Computed values

The reaction Si-O + H2S → Si-SH + H-O of one molecule with one Si-O bond in phosphosilicate glass (PSG) with P:Si = 1:8 (Si32P4O74 model) (3-bond average, typical sites) was studied in r²SCAN+rVV10 (remark: barely checked against measurements; the glass is a bond-switching model; probably about 0.2 eV too low, to judge by coupled cluster on molecules), where its transition-state energy (relative to the free gas and the empty glass) equals 2.31 eV and its activation barrier (from the molecule's lowest state beside the bond) equals 2.00 eV.

Within PBE0-D3(BJ) on r²SCAN+rVV10 geometries, the reaction Si-O + NH3 → Si-NH2 + H-O of one molecule with one Si-O bond in a-TiSi2O6 (lowest-lying among such bonds considered) (remark: barely checked against measurements; a learned potential made the glass; probably about 0.2 eV too low, to judge by coupled cluster on molecules; the search is unsure in glasses with a metal) is found to have a transition-state energy (relative to the free gas and the empty glass) of -0.18 eV.

Within PBE0-D3(BJ) on r²SCAN+rVV10 geometries, the reaction Y-O + NH3 → Y-NH2 + H-O of one molecule with one Y-O bond in a-Y2Si2O7 (one typical reaction site, bond length 2.3 Å, first shell of the attacked Y: 7 O, of the leaving O: 4 Y at 98°, 105° and 125° to the bond) (remark: barely checked against measurements; a learned potential made the glass; other bonds change too; probably about 0.2 eV too low, to judge by coupled cluster on molecules; the search is unsure in glasses with a metal; the attacked bond doesn't fully break) is found to have a transition-state energy (relative to the free gas and the empty glass) of 2.40 eV and an activation barrier (from the molecule's lowest state beside the bond) of 2.71 eV.

Within rev-vdW-DF2//r²SCAN+rVV10, the reaction O-H* + Si2Cl6 → O-Si(SiCl3)Cl2* + HCl (first ligand exchange; SiCl3 = trichlorosilyl) on hydroxylated wurtzite ZnO(10-10), with 3.0 terminal OH, 3.0 bridging OH and 3.0 H2O per nm² (1.34 nm² cell) (remark: r2SCAN+rVV10 missed its lab check on barriers; a barrierless path may exist; a lower path may exist) is found to have a transition-state energy (relative to the separated reactants) of -0.13 eV, a reverse barrier (from an intermediate) of 0.88 eV and an overall barrier (largest rise from any state to a later one, desorption included) of 0.40 eV.

Within HSE06-D3(BJ)//r²SCAN+rVV10, the etch step (*O)3Si(OH) + HF(g) + NH3(g) → (*O)3SiF + H2O(g) + NH3(g) (HF replacing OH, with NH3 as the proton's relay) on α-cristobalite SiO2(101) with 4.9 single silanols per nm² (1.63 nm² cell) (remark: r2SCAN+rVV10 missed its lab check on barriers; a higher saddle may lie on the way; the saddle covers only a later part of the step) is found to have a transition-state energy (relative to the separated reactants) of -0.57 eV.

Within r²SCAN+rVV10, the reaction Ca-O + H2 → Ca-H + H-O of one molecule with one Ca-O bond in a-CaMgSi2O6 (one Ca–O bond (2.31 Å, chosen for a low saddle-point energy), Ca under attack 6-fold coordinated by O, leaving O shared by 1 Si and 2 Ca at 108° and 132° to the bond) (remark: barely checked against measurements; a learned potential made the glass; other bonds change too; probably about 0.2 eV too low, to judge by coupled cluster on molecules; the search is unsure in glasses with a metal; the attacked bond doesn't fully break) is found to have a transition-state energy (relative to the free gas and the empty glass) of 0.88 eV and an activation barrier (from the molecule's lowest state beside the bond) of 0.91 eV.

The reaction Si-O + CH3OH → Si-OCH3 + H-O of one molecule with one Si-O bond in organosilicate glass (SiCOH) with CH3/Si = 1 (Si22C22O33H66 model) (3-bond average, typical sites) was studied in PBE0-D3(BJ) on r²SCAN+rVV10 geometries (remark: barely checked against measurements; the glass is a bond-switching model; probably about 0.2 eV too low, to judge by coupled cluster on molecules), where its transition-state energy (relative to the free gas and the empty glass) equals 1.57 eV and its activation barrier (from the molecule's lowest state beside the bond) equals 1.96 eV.

The reaction C=C + NH3 → C(NH2)-CH of one molecule with one C=C bond in a-C:H (36 at.% H, C96H54) (at one 1.35 Å bond picked as typical, with the attacked C bonded to 3 C, and the double bond's other C to 1 H and 2 C at angles of 120° and 124° to the bond) was studied in r²SCAN on r²SCAN+rVV10 geometries (remark: barely checked against measurements; the glass is a bond-switching model; probably about 0.2 eV too low, to judge by coupled cluster on molecules), where its transition-state energy (relative to the free gas and the empty glass) equals 3.68 eV and its activation barrier (from the molecule's lowest state beside the bond) equals 3.90 eV.

Within r²SCAN+rVV10, the reaction Si-C + H2 → Si-H + H-C of one molecule with one Si-C bond in hydrogenated amorphous silicon carbonitride (SiCN:H) with 21% H (modelled as Si46N32C26H28) (lowest found in a search over such bonds) (remark: barely checked against measurements; the glass is a bond-switching model; this glass's gap and easiest reactions may be those of defects; probably about 0.2 eV too low, to judge by coupled cluster on molecules) is found to have a transition-state energy (relative to the free gas and the empty glass) of 1.37 eV.

Within rev-vdW-DF2 on r²SCAN+rVV10 geometries, the reaction Si-O + H2S → Si-SH + H-O of one molecule with one Si-O bond in SiO2 (amorphous, Si:OH = 6:1, model formula Si36O75H6) (lowest-lying among such bonds considered) (remark: barely checked against measurements; the glass is a bond-switching model; probably about 0.2 eV too low, to judge by coupled cluster on molecules) is found to have a transition-state energy (relative to the free gas and the empty glass) of 0.89 eV.

The reaction Si-Si + HCl → Si-Cl + H-Si of one molecule with one Si-Si bond in Si-rich hydrogenated amorphous silicon nitride (a-SiN:H, 13 at.% H, Si52N56H16 supercell) (3-bond average, typical sites) was studied in PBE0-D3(BJ) on r²SCAN+rVV10 geometries (remark: barely checked against measurements; the glass is a bond-switching model; probably about 0.2 eV too low, to judge by coupled cluster on molecules; many such bonds gave no path; at some sites the attacked bond doesn't fully break), where its transition-state energy (relative to the free gas and the empty glass) equals 2.42 eV and its activation barrier (from the molecule's lowest state beside the bond) equals 0.73 eV.

Within r²SCAN on r²SCAN+rVV10 geometries, the reaction Si-N + HBr → Si-Br + H-N of one molecule with one Si-N bond in a-Si4O5N2 (a single 1.73 Å bond taken as typical, Si under attack has 3 Si–O and 1 Si–N bonds, leaving N bridges 3 Si with angles of 111° and 117° to the attacked bond) (remark: barely checked against measurements; a learned potential made the glass; probably about 0.2 eV too low, to judge by coupled cluster on molecules; the highest of 2 saddles; the attacked bond doesn't fully break) is found to have a transition-state energy (relative to the free gas and the empty glass) of 2.33 eV and an activation barrier (from the molecule's lowest state beside the bond) of 2.43 eV.

Within rev-vdW-DF2 on r²SCAN+rVV10 geometries, the reaction Zn-O + CH3OH → Zn-OCH3 + H-O of one molecule with one Zn-O bond in a-InGaZnO4 (one site chosen for a low-lying TS, bond length 1.97 Å, attacked Zn neighbors: 4 O, leaving O neighbors: 2 Zn + 2 In, angles to the bond: 84°, 113°, 166°) (remark: barely checked against measurements; a learned potential made the glass; other bonds change too; probably about 0.2 eV too low, to judge by coupled cluster on molecules; the search is unsure in glasses with a metal; the highest of 2 saddles; a higher saddle may lie on the way) is found to have a transition-state energy (relative to the free gas and the empty glass) of 1.19 eV.

The reaction Ga-O + NH3 → Ga-NH2 + H-O of one molecule with one Ga-O bond in a-Ga2O3 (one bond chosen as representative, 2.01 Å long, coordination 6 O at the attacked Ga and 3 Ga at the leaving O, angles to the bond at that O 112° and 136°) was studied in r²SCAN on r²SCAN+rVV10 geometries (remark: barely checked against measurements; a learned potential made the glass; other bonds change too; probably about 0.2 eV too low, to judge by coupled cluster on molecules; the search is unsure in glasses with a metal; includes a lasting rearrangement of the glass; a higher saddle may lie on the way), where its transition-state energy (relative to the free gas and the empty glass) equals 2.39 eV.

Within HSE06-D3(BJ)//r²SCAN+rVV10, the ligand transfer F* + AlH(CH3)2 → H* + AlF(CH3)2, which hands H to a top In atom (originally bonded to 3 O and 3 F) on fluorinated bixbyite In2O3(111) with 3.4 F/nm² (cell area 1.78 nm²) (remark: r2SCAN+rVV10 missed its lab check on barriers; a higher saddle may lie on the way; a lower path may exist; the barrier may be largely the molecule's release from another site) is found to have a transition-state energy (relative to the separated reactants) of -1.38 eV and a reverse barrier (from the adsorbed products) of 0.50 eV.

The reaction S-S + H2 → S-H + H-S of one molecule with one S-S bond in a-GeS2 (at one 2.06 Å bond picked for a low transition state, for a low product and as typical, with the attacked S bonded to 1 S and 1 Ge, and the leaving S to 1 S and 1 Ge at an angle of 101° to the bond) was studied in rev-vdW-DF2 on r²SCAN+rVV10 geometries (remark: barely checked against measurements; a learned potential made the glass; other bonds change too; probably about 0.2 eV too low, to judge by coupled cluster on molecules), where its transition-state energy (relative to the free gas and the empty glass) equals 1.90 eV and its activation barrier (from the molecule's lowest state beside the bond) equals 1.99 eV.